Simulation summary

The (001) surface of ZrCuGe (space group Pnma) (11.0 Å film) was studied in HSE06, where its theoretical energy gap equals 0.00 eV.
ScHfIrPd (space group F-43m) was studied in r²SCAN, where its theoretical energy gap equals 0.00 eV.
Within HISS, a (11-20) slab of InTi4MgN2 (space group No. 187) (7.6 Å thick) is found to have a theoretical energy gap of 0.00 eV.
A (100) slab of TiMnLaGe2 (space group No. 119) (8.1 Å thick) was studied in BEEF-vdW (remark: doubtful), where its theoretical energy gap equals 0.00 eV.
Within GAM, a (110) slab of aluminum monoxycarbide (space group No. 122) (6.2 Å thick) is found to have a theoretical energy gap of 1.40 eV.
A (100)-oriented slab of CuCaP2 (film thickness ~10 Å, plane indexed on the ordered lattice, La replacing the outermost Ca atoms) was studied in HSEsol, where its theoretical energy gap equals 0.00 eV.
Within PBEsol, a (0001)-oriented slab of Zn3Au3Ca (film thickness ~10 Å, plane indexed on the ordered lattice, La replacing the outermost Ca atoms) is found to have a theoretical energy gap of 0.00 eV.
Within r²SCAN, the (110) surface of Sr2AgBi (space group Fm-3m) (5.6 Å film) is found to have a theoretical energy gap of 0.16 eV.
Within HSEsol+SOC, CrMoW (space group No. 156) is found to have a theoretical energy gap of 0.00 eV.
Within HSE06, a (100) slab of CdRb2F2Cl2 (space group No. 139) (4.6 Å thick) is found to have a theoretical energy gap of 5.47 eV.
A (110) slab of CoCr2 (space group No. 139) (8.5 Å thick) was studied in HSE06, where its theoretical energy gap equals 0.00 eV.
Within HSE06, a (001) slab of pyroxene-type iron metagermanate (10.0 Å thick) is found to have a theoretical energy gap of 1.78 eV.
Within HSE06, Y5LaSb3As3 (space group No. 8) is found to have a theoretical energy gap of 0.00 eV.
Within HSE06, a (110) slab of Nb4TaCN4 (space group No. 107) (8.8 Å thick) is found to have a theoretical energy gap of 0.00 eV.
A (010) slab of Cu5Pd6Ta (space group No. 65) (17.6 Å thick) was studied in HSE06, where its theoretical energy gap equals 0.00 eV.
Within r²SCAN+SOC, a (11-20) slab of Zr2Hf (space group No. 191) (9.9 Å thick) is found to have a theoretical energy gap of 0.00 eV. Experiment gives bulk Zr2Hf (phase not stated) a band gap of 0 eV (a metal, no gap).
A (110) film of Sc2RuIr (about 9 Å thick, with Pt for the outermost Ir) was studied in HSE06, where its theoretical energy gap equals 0.00 eV.
A (10-10) slab of AlCuCe (space group No. 189) (5.9 Å thick) was studied in PBEsol+SOC, where its theoretical energy gap equals 0.00 eV.
Within PBEsol, the (10-10) surface of Cu2Al (space group P-3m1) (10.7 Å film) is found to have a theoretical energy gap of 0.00 eV.
Within LDA, a (110)-oriented slab of AlCuPt (t ≈ 8 Å, outermost Cu atoms replaced with Ni) is found to have a theoretical energy gap of 0.00 eV.
A (010) slab of Al3Cu2NiHf2Sc (space group No. 38) (16.7 Å thick) was studied in PBEsol, where its theoretical energy gap equals 0.00 eV.
Within HSE06, a (001) slab of TiZr2N2 (space group No. 12) (11.3 Å thick) is found to have a theoretical energy gap of 0.00 eV.
Within PBEsol, Al2InVSr2S8 (space group No. 111) is found to have a theoretical energy gap of 0.24 eV.
Within HISS, a (010) slab of M'-gadolinium tantalate (5.5 Å thick) (remark: doubtful: the k-points may have missed a band edge, or a crossing of bands) is found to have a theoretical energy gap of 6.93 eV.
Within HSE06, the (010) surface of Mg8Ag2In (space group Imm2) (21.3 Å film) is found to have a theoretical energy gap of 0.00 eV.
Within DSH, Si2S3 (space group No. 148) is found to have a theoretical energy gap of 1.17 eV.
Zn2SeS (space group R3m) was studied in B1WC, where its theoretical energy gap equals 2.43 eV.
Within mBEEF, Pb2Sn2MgCdSe6 (space group C2) is found to have a theoretical energy gap of 0.47 eV.
The (100) surface of ThRuSi3 (space group I4mm) (6.3 Å film) was studied in HSE06, where its theoretical energy gap equals 0.00 eV.
The (001) surface of Zn2WO4 (space group C2/c) (10.8 Å film) was studied in r²SCAN (remark: doubtful: the cells may differ in a second way, such as a distortion that only some of them made, so their differences needn't come from the stated change), where its theoretical energy gap equals 1.93 eV.
The (010) surface of FeCo5Al6 (space group Cmmm) (6.0 Å film) was studied in r²SCAN+rVV10, where its theoretical energy gap equals 0.00 eV.
A (001) slab of NbZrSb (space group No. 139) (22.3 Å thick) was studied in AM05, where its theoretical energy gap equals 0.00 eV.